formula & case & theory & remark & result \\
\hline
GaN & Va_Ga–Sc_Ga pair, total spin moment of 1 μB in the -2 charge state and 0 μB in the -3 charge state & HISS & such values missed their lab check & Eem for electron capture at q = -2 (vertical, if radiative) 0.71 eV; vertical photoionization energy for electron emission from charge state -3 2.16 eV; vertical PL energy, valence band hole captured by the defect at q = -3 1.90 eV; vertical absorption energy for exciting a valence band electron to the defect at charge -2 3.34 eV \\
the gas-phase ligand exchange TiI4 + Al(N(CH3)2)3 → Ti(N(CH3)2)I3 + Al(N(CH3)2)2I & - & ωB97X-D3(BJ) & - & Ti-N bond length in the first product (bond formed by the reaction) 1.81 Å; Ti-N Mayer BO (bond formed, product 1) 1.28; Ti Hirshfeld charge (first product) 0.27 e; new Al–I bond length in the second product 2.46 Å; MBO of the newly formed Al–I bond in product 2 1.13; Hirshfeld (stockholder) charge on the second product's Al atom 0.52 e \\
ZnTe & Ge_Zn & r2SCAN+rVV10 & - & Q_Bader(Ge), q = +2 0.50 e; Q_Bader(Ge), q = +1 0.46 e; Q_Bader(Ge), q = 0 0.45 e; Q_Bader(Ge), q = -2 0.18 e \\
a-SiO2 (4.1 OH/nm²) & band of the skeletal bend at N bonded to two C and Hf (mixed with the torsion of CH3 bonded to N; torsion of CH3 bonded to C; one mode per cell) at the reacting site before the step O-H* + O-Hf(NEtMe)3* → (O)2Hf(NEtMe)2* + HNEtMe (earlier: Hf(NEtMe)4 binds at O-H and loses NEtMe as HNEtMe), cell covering 1.5 square nanometres & r2SCAN+rVV10 & such values missed their lab check in r2SCAN+rVV10; one small patch, and a learned potential made the glass; less sure, as it couples to atoms that were held & harm. freq. 333 cm-1 \\
bare anatase TiO2(101) slab & ordered monolayer of the thiol C8H18S (R-SH → RS* + H*, R = octyl, H* on a surface anion), 2-molecule cell, 3.45 molecules/nm² & optB88-vdW on rev-vdW-DF2 geometries & this kind of calculation missed its lab check; such changes were mostly too negative; protons moved, so the layer isn't quite the equation's product & Φ_coated − Φ_uncoated (step in E_vac at zero band bending) -1.55 eV \\
amorphous In-Ga-O with In:Ga = 3:1 & O atom (neighbours Ga at 1.83 Å (which has 4 O), In at 2.09 Å (5 O), In at 2.15 Å (5 O); 3.02 Å from the defect) at an O vacancy (charge 0; the missing O was bonded to 3 In and 1 Ga; nearest metals Ga at 1.5 Å, In at 1.8 Å, In at 2.4 Å, In at 3.3 Å and Ga at 3.3 Å) & LAK on r2SCAN geometries & such values missed their lab check; a learned potential made the glass & electric quadrupole coupling constant C_Q of the O-17 nucleus 4.50 MHz; asymmetry parameter η of the electric field gradient tensor 0.32 \\
bare Mo(110) following chlorine adsorption, 3.6 × 10¹⁴ cm⁻² Cl added & reaction Cl(g) → Cl(surface), simulation cell with a 0.84 nm² cross-section parallel to the surface & r2SCAN+rVV10 & this method missed its lab check & mean energy of reaction for building up this coverage from zero -4.60 eV \\
sinoite (Si2N2O) & N_O, charge 0, spin 1/2, about Cs symmetry, nucleus: N with 3 Si at 1.72 Å, 2.65 Å from the atom with the most spin, mean of 2 alike & PBEsol on HSE06 geometries & - & a_iso(¹⁴N) 7.68 MHz; nitrogen-14 anisotropic hyperfine parameter (A∥ − a)/2 4.04 MHz; ¹⁴N nuclear quadrupole coupling constant -1.57 MHz; atomic spin population (Voronoi partitioning) 0.077 electrons \\